Computed values

Task: estimate the ωB97X-D3(BJ) result for gaseous Pt(CO)3(SMe2)⁺ (doublet, cation of: tricarbonyl(dimethyl sulfide)platinum).
Answer: highest Hirshfeld spin density on any one CO ligand 0.14 and Hirshfeld spin population on the dimethyl sulfide ligand 0.15